Simulation summary

Calculations on the (010) surface of AgTlS (Pnma) (6.5 Å film) with MS0 yield a valence band maximum below the vacuum level of 4.95 eV.

Calculations on the (100) face of Y<sub>2</sub>ScAu (No. 44) (7.1 Å thin film) with PBEsol+SOC yield a DOS near E<sub>F</sub> (about ±0.2 eV) of 1.156 states/eV per atom.

With DFT (LDA), we obtain for Sc<sub>2</sub>BiO (No. 129) a DOS near E<sub>F</sub> (about ±0.4 eV) of 0.465 states/eV per atom.

With DFT-PBEsol, we obtain for the (001) face of ZrNiSi (No. 129) (19.0 Å thin film) a WF of 3.07 eV.

With r²SCAN+SOC, we obtain for a two-dimensional (2D) nanosheet of TaMoS<sub>4</sub> (No. 7) (1L nanosheet) (remark: doubtful: it includes the strain energy of another functional's geometry) an E<sub>form</sub> of -1.08 eV/atom.

Calculations on Fe2PtCo5Ni (Cm) with DFT-PBEsol yield a magnetic moment per atom of 1.60 μB/atom.

Calculations on La<sub>2</sub>BiSbTe<sub>2</sub> (No. 115) with DFT-r2SCAN yield a length of lattice vector a of 4.461 Å and a lattice parameter c of 9.739 Å.

Calculations on the (11-20) surface of Ti6GaN (R-3) (11.5 Å film) with DFT-HSE06 (remark: doubtful: it includes the strain energy of another functional's geometry) yield a surface energy per unit area of 2.42 J m-2.

With DFT (LDA), we obtain for a neutral Au vacancy (site 1 of 3) in Sr2Au4InSi3 (P-4m2) (30-atom cell, from the pure elements) (remark: doubtful: it includes the strain energy of another functional's geometry) a defect formation enthalpy ΔH<sub>f</sub> of 1.64 eV.

With optB88-vdW, we obtain for Cu<sub>Sn</sub><sup>×</sup> in Pd<sub>2</sub>CuSn (No. 123) (supercell of 32 atoms) (remark: doubtful: the average over energy may be far from the value at the Fermi level itself, and can even change the other way) a DOS near E<sub>F</sub> (about ±0.4 eV) of 0.341 states/eV per atom.

Calculations on S substituting for Cl in Cs2CaCl2I2 (I4/mmm) (1 in 10) with DFT-PBEsol yield a computed largest spacing between adjacent energy levels near the Fermi level of 3.682 eV and a computed energy separation between the highest filled and lowest empty states of 0.452 eV.

With r²SCAN+rVV10+SOC, we obtain for a neutral F interstitial in TaW2SnS8 (Imm2) (24-atom cell, from the pure elements) (remark: doubtful: it includes the strain energy of another functional's geometry) a defect formation enthalpy ΔH<sub>f</sub> of -1.86 eV.

With DFT-HSE06, we obtain for L12 Fe<sub>3</sub>Ge (remark: doubtful) a spin polarisation in the vicinity of the Fermi level of -41.88 %.

Calculations on Sb substituting for P in BSi2P (I-42d) (1 in 16) with DFT-r2SCAN yield an energy of substitution of 1.99 eV.

Calculations on a neutral Ga vacancy (site 1 of 3) in Ga5Al2As7 (Imm2) (28-atom cell, from the pure elements) with DFT-r2SCAN yield a defect formation enthalpy ΔH<sub>f</sub> of 3.83 eV.

With DFT-PBEsol, we obtain for the (100) face of Ir<sub>4</sub>Ni (No. 87) (11.9 Å thin film) a surface energy per unit area of 3.55 J m-2.

With DFT-r2SCAN, we obtain for the (100) face of V<sub>5</sub>Sn (No. 65) (4.3 Å thin film) a DOS near E<sub>F</sub> (about ±0.2 eV) of 1.086 states/eV per atom.

With DFT-r2SCAN, we obtain for the (101) face of anatase titania (No. 141) (14.0 Å thin film) a surface energy per unit area of 0.67 J m-2. Experimentally, TiO2 (anatase, I41/amd) has a mean surface energy of 0.7 J/m².

Calculations on the (010) face of Y<sub>2</sub>Cu<sub>2</sub>Ga (No. 15) (8.1 Å thin film) with PET-MAD-S 1.6 (machine-learned potential) yield a surface energy per unit area of 1.33 J m-2.

Calculations on CsRbPb<sub>2</sub>Bi<sub>2</sub> (No. 44) with DFT-PBEsol yield an E<sub>form</sub> of -0.29 eV/atom.

Calculations on Fe<sub>Ge</sub> in ordered Sn<sub>0.5</sub>Ge<sub>0.5</sub>O<sub>2</sub> (No. 65) (substitution level 1/8) with r²SCAN+rVV10 yield an energy of substitution of 1.87 eV.

With LAK, we obtain for Ba<sub>2</sub>Sc<sub>2</sub>Au<sub>2</sub>Te<sub>3</sub>Se<sub>3</sub> (No. 6) a computed E<sub>gap</sub> of 0.84 eV.

Calculations on Pb<sub>Al</sub> in CaAuAl<sub>2</sub> (No. 63) (substitution level 1/16) with r²SCAN+rVV10 yield a DOS near E<sub>F</sub> (about ±0.4 eV) of 0.278 states/eV per atom.

Calculations on Ru<sub>Hf</sub><sup>×</sup> in Sc<sub>2</sub>HfRu<sub>3</sub> (No. 164) (supercell of 36 atoms) with HISS yield a DOS near E<sub>F</sub> (about ±0.4 eV) of 0.408 states/eV per atom.